First-principles data

formula & case & functional & remark & result \\
\hline
outward diffusion of O at the Si/Ti-terminated TiSi(210) surface & axes b < c < a, 1.0 O atoms/nm², from its most stable site up to 2.15 Å deep to that on the surface & r2SCAN+rVV10 on rescaled rev-vdW-DF2 geometries & not checked against measurements; a host atom moved far off its site & overall barrier height excluding zero-point energy 0.62 eV \\
fivefold site of GaF$_{3}$(01$\bar{1}$2) & ligand transfer F* + HI → I* + HF, which hands I to a top Ga atom (originally bonded to 5 F), 2.01 nm^2 surface supercell & r2SCAN+rVV10 & this method missed its lab check on barriers; a barrierless path may exist; a lower path may exist; the product has a lower form; the saddle may be that of another motion & overall activation barrier including product desorption (maximum energy increase from any state to a subsequent one) 1.57 eV \\
N out-diffusion at Al-terminated RuAl(100) & 5.6 at./nm² of adsorbed N (4 per simulation cell), weakest-bound atom migrating from the deeper (2.15–4.3 Å) to the shallower (≤ 2.15 Å) subsurface region, most stable site in each, others as surface spectators & RPBE on rescaled rev-vdW-DF2 geometries & not checked against measurements & overall barrier height excluding zero-point energy 1.65 eV \\
SiO$_{2}$(101) (α-cristobalite, 4.9 single silanols/nm²) & reaction O-Si(OEt)3* + O → O-Si(OEt)2(OCHMe)* + OH (hydrogen abstraction by a radical; following O-H* + Si(OEt)4 → O-Si(OEt)3* + EtOH; the grafted Si is bonded to one O of the surface), slab area 1.63 nm² per cell & HSE06-D3(BJ)//r2SCAN+rVV10 & not checked against measurements; no saddle was found & overall E$_{a}$ (max. rise from any state to a later state, incl. desorption) 0.20 eV \\
LaF$_{3}$ (0001) & ligand transfer F* + BF2Cl → Cl* + BF3, which hands Cl to a top La atom (originally bonded to 9 F), 1.33 nm^2 surface supercell & HSE06-D3(BJ)//r2SCAN+rVV10 & r2SCAN+rVV10 missed its lab check on barriers; a higher saddle may lie on the way; a lower path may exist; a more strongly bound state lies off this path & overall activation barrier including product desorption (maximum energy increase from any state to a subsequent one) 0.45 eV \\
hydroxylated bixbyite In$_{2}$O$_{3}$(111) with 3.4 bridging OH per nm² & etch step *In + *OH + HBr(g) → *In-Br + H2O(g) (HBr turning OH into H2O), supercell cross-section 1.78 nm² & RPBE//r2SCAN+rVV10 & not checked against measurements; a better way to the gas may need less; no saddle was found & overall E$_{a}$ (max. rise from any state to a later one, incl. desorption) 0.55 eV \\
H/4H-SiC(0001) at a coverage of one H on every surface Si site & etch step (*C)3Si• + CCl4(g) → (*C)3SiCl + CCl3(g) (the dangling bond taking Cl from CCl4), supercell cross-section 0.98 nm² & HSE06-D3(BJ)//r2SCAN+rVV10 & this method missed its lab check on barriers; no saddle was found; on the hexagonally stacked one of this polytype's two terraces; semilocal DFT tends to lower or remove radicals' barriers & overall E$_{a}$ (max. rise from any state to a later one, incl. desorption) 0.36 eV \\
NH-terminated TiN(111) with NH at every N site of the next layer & reaction N-H* + SiH2(NEt2)2 → N-SiH2(NEt2)* + HNEt2 (first ligand exchange), periodic surface cell, 0.93 nm² & RPBE//r2SCAN+rVV10 & r2SCAN+rVV10 missed its lab check on barriers; a higher saddle may lie on the way; the path ends above the lowest product, and the step's own rise may be far lower & effective energy barrier including the desorption step (largest climb from any state to any later state) 2.20 eV \\